DFT results

[the study of a defect (r2SCAN, against HSE06's band edges, with one trapped carrier's self-interaction removed)] SrEr2O4 (Pnma, No. 62), missing Sr atom (v_Sr): E_form (mid-gap Fermi level, growth conditions favoring the defect) = -0.23 eV
[PBEsol] NaRe2O6 (Fm-3m): net spin moment = 0.00 μB per atom
[HSE06] Ga4GeSb2Te (I-42m, No. 121): calculated Eg^dir = 0.82 eV, calculated band gap with SOC = 0.59 eV
[r2SCAN+rVV10] SrMo6Te6 (P-6, No. 174): equilibrium crystal shape (ECS) elongation = 2.99, flatness of the crystal's equilibrium form = 1, average surface energy of the equilibrium crystal shape = 0.49 J m⁻², 5 nm particle formation energy = -0.415 eV per atom, Wadell sphericity of the Wulff polyhedron = 0.83
[r2SCAN] NiCoO3 (R-3): maximum atomic magnetic moment μ_max = 1.16 Bohr magnetons, saturation magnetisation μ_0M_s = 0.27 T, magnitude of the spin polarization at the Fermi level = 100 %, ferromagnetic stabilization energy relative to the lowest competing magnetic order = 55 meV per magnetic atom
[r2SCANh] CuV2O6 (P-1, No. 2): E_form = -2.15 eV per atom
[r2SCAN] KCu2AsS3 (P-1, No. 2), (010)-oriented surface: specific surface energy = 0.26 J m⁻²
[r2SCAN] Sb2AsSe2 (C2/m, No. 12): net spin moment = 0.00 μB per atom
[r2SCAN] Ta3P (P42/n, No. 86), (110)-oriented surface: WF = 3.49 eV
[r2SCAN] Ti2ReIn (Fm-3m): D_calc = 9.91 g/cm^3, ΔE vs. competing phases = 141 meV/atom, cohesive energy Ec = 5.10 eV per atom, total DOS at the Fermi energy = 0.33 per eV per atom
[r2SCAN+rVV10] NaSb4Te7 (P-3m1, No. 164): net spin moment = 0.00 μB per atom
[r2SCAN with spin-orbit coupling] Ag16BiAl15Te8Se24 (P1, No. 1): overall uniaxial spin fraction at the conduction band minimum in r²SCAN = 94 %, r2SCAN VBM valley splitting = 0.000 meV
[PBEsol] Hf2Si (I4/mcm, No. 140): D_calc = 11.73 g/cm^3, ΔE vs. competing phases = -67 meV/atom, total DOS at the Fermi energy = 0.43 per eV per atom [experiment: density 11.7 g/cm³ (C16, X-ray density)]
[r2SCAN] LiCo2Ni5 (P4/mmm): net spin moment = 0.87 μB per atom
[r2SCAN] α-GaO(OH): D_calc = 5.20 g/cm^3, ΔE vs. competing phases = -13 meV/atom, cohesive energy Ec = 4.44 eV per atom [experiment: density 5.23 g/cm³ (orthorhombic, 298 K)]
[HSE06] CaSm2Mo4O16 (C2/c, No. 15) (remark: 4f levels left out): calculated band-gap energy = 4.95 eV
[r2SCAN] NdSbSe (Pnma, No. 62): equilibrium crystal shape (ECS) elongation = 1, flatness of the crystal's equilibrium form = 1.021, Wulff area fraction of the main facet family = 36 %, average surface energy of the equilibrium crystal shape = 0.60 J m⁻², 5 nm particle formation energy = -1.499 eV per atom, Wadell sphericity of the Wulff polyhedron = 0.93
[the study of adsorption in HSE06 (starting from r2SCAN's structures)] AuPb (P63/mmc, No. 194), (20-21)-oriented surface: E_ads of OH (HSE06) = 0.39 eV, O adsorption energy (HSE06) = 1.48 eV, atomic oxygen adsorption energy minus OH adsorption energy with the HSE06 hybrid functional = 1.10 eV
[HSE06] Pm15LuSe8O48 (P1, No. 1) (remark: 4f levels left out): calculated band gap with SOC = 4.81 eV
[r2SCAN+rVV10] Cs2RuO4 (Pnma, No. 62): shear modulus μ = 12 GPa, Young's modulus = 32 GPa
[the study of a defect (r2SCAN+rVV10, against HSE06's band edges)] SiTeS (P21/c, No. 14), Ir dopant on a Si site (Ir_Si): E_form (mid-gap Fermi level, growth conditions favoring the defect) = 3.41 eV
[r2SCAN+rVV10] Sc2Sb (P4/nmm, No. 129): shear modulus μ = 48 GPa, Young's modulus = 120 GPa
[G0W0@r2SCAN] Li5AlCl8 (Cmmm, No. 65): calculated Eg (G0W0) = 8.74 eV
[r2SCAN] ScRuGa3 (Pm-3m): V/N = 16.0 A^3/atom